Computed values

According to r²SCAN, ZrIrCuAl (space group F-43m, cubic) has a DOS within ~0.2 eV of E_F of 0.666 states/eV per atom, an average Fermi velocity of 3.703 10⁵ m/s, a polycrystalline shear modulus in the Voigt-Reuss-Hill approximation of 35.46 GPa, an aggregate Young's modulus Y (VRH) of 99.78 GPa, an elastic modulus C11 of 214.7 GPa and an elastic modulus C12 of 160.8 GPa.

At the BEEF-vdW level, Rh3PtAl4 (space group Pmmm, orthorhombic) shows a DOS within ~0.2 eV of E_F of 0.290 states/eV per atom.

At the r²SCAN level, HgInPTe (space group R3m, rhombohedral) (biaxial ε_∥ = +1.5%, (10-10) plane) shows a DOS within ~0.2 eV of E_F of 0.031 states/eV per atom, an energy difference ΔE with respect to the unstrained lattice of 3.886 meV per atom and an average in-plane stress (tensile positive) of 1.356 GPa.

At the rev-vdW-DF2 level, LaRh2AsP (space group I4mm, tetragonal) shows a DOS within ~0.2 eV of E_F of 0.742 states/eV per atom.

At the r²SCAN level, Th2NBiO (space group P3m1, trigonal) shows a DOS within ~0.2 eV of E_F of 0.135 states/eV per atom.

At the AM05 level, BaAg2P2 (space group I4/mmm, tetragonal) shows a DOS within ~0.2 eV of E_F of 0.323 states/eV per atom.

According to WC, CGe2Si5 (space group P3m1, trigonal) has a DOS within ~0.2 eV of E_F of 0.088 states/eV per atom.

At the rVV10 level, VTe2 (space group P-3m1) (on the lattice of SnTe2) shows a DOS within ~0.2 eV of E_F of 1.778 states/eV per atom, an average Fermi velocity of 1.922 10⁵ m/s, a spin polarization P close to the Fermi level of 68.62 % and a maximum local spin moment of 1.996 μB.

At the GGA-PBEsol level, TaNb3B4 (space group Cm, monoclinic) shows a DOS within ~0.2 eV of E_F of 0.248 states/eV per atom, a polycrystalline shear modulus in the Voigt-Reuss-Hill approximation of 216.8 GPa, an aggregate Young's modulus Y (VRH) of 518.5 GPa, a Poisson's ratio (Voigt–Reuss–Hill average) of 0.196, a longitudinal sound velocity v_l (polycrystalline) of 7.839 km s⁻¹ and a transverse sound velocity v_t of the polycrystalline aggregate of 4.820 km s⁻¹.

According to vdW-DF2, CoCu5 (space group Cmmm, orthorhombic) has a DOS within ~0.2 eV of E_F of 0.733 states/eV per atom, a spin polarization P close to the Fermi level of -58.83 % and a maximum local spin moment of 1.393 μB.

At the HSE level, Ba2YZrO6 (space group C2/m, monoclinic) (biaxial ε_∥ = +1.2%, (001) plane) shows a DOS within ~0.2 eV of E_F of 0.677 states/eV per atom, an energy difference ΔE with respect to the unstrained lattice of 2.443 meV per atom and an average in-plane stress (tensile positive) of 2.214 GPa.

At the r2SCAN+SOC level, AgAl5 (space group Pmmm, orthorhombic) (remark: doubtful) shows a DOS within ~0.2 eV of E_F of 0.311 states/eV per atom.

According to GAM, Ba2P (space group I41/amd, tetragonal) (with the lattice vectors of Sr2P) has a DOS within ~0.2 eV of E_F of 0.655 states/eV per atom.

According to GGA-PBEsol, MoRu3 (space group P63/mmc) has a DOS within ~0.2 eV of E_F of 0.927 states/eV per atom.

At the HSE12 level, Nb3Ti2Mo4 (space group P-3m1) (on the lattice of Nb3W2Mo4) (remark: doubtful) shows a DOS within ~0.2 eV of E_F of 0.779 states/eV per atom.

According to r2SCAN+SOC, LaAg2Al2 (space group I4/mmm) (+1.5% biaxial strain in the (110) plane, other dimensions held) has a DOS within ~0.2 eV of E_F of 0.581 states/eV per atom, an energy difference ΔE with respect to the unstrained lattice of 5.323 meV per atom and an average in-plane stress (tensile positive) of 2.504 GPa.

According to r2SCAN+SOC, Ta2NbMoP4 (space group P3m1, trigonal) has a DOS within ~0.2 eV of E_F of 0.302 states/eV per atom.

At the SCAN level, rutile VO2 (space group P42/mnm, tetragonal) shows a DOS within ~0.2 eV of E_F of 0.452 states/eV per atom, a spin polarization P close to the Fermi level of 100 % and a maximum local spin moment of 1.112 μB.

According to rSCAN, Sn3Ge3Pb2 (space group R3m, rhombohedral) has a DOS within ~0.2 eV of E_F of 0.105 states/eV per atom.

At the GGA-PBEsol level, YCu5Te (space group P4/mmm, tetragonal) (with the lattice vectors of YPd5Te) shows a DOS within ~0.2 eV of E_F of 0.455 states/eV per atom.

At the vdW-DF-cx level, CaIrCu (space group Imma, orthorhombic) shows a DOS within ~0.2 eV of E_F of 0.777 states/eV per atom.

According to vdW-DF-C09, In2Ga2N3Sb (space group R3m, rhombohedral) has a DOS within ~0.2 eV of E_F of 0.173 states/eV per atom.

At the LDA (VWN) level, Ge2SSe2Te (space group P3m1, trigonal) (with the lattice vectors of Zr2SSe2Te) shows a DOS within ~0.2 eV of E_F of 0.402 states/eV per atom.

According to r²SCAN, TaPd2 (space group Immm, orthorhombic) has a DOS within ~0.2 eV of E_F of 0.557 states/eV per atom and an average Fermi velocity of 5.416 10⁵ m/s.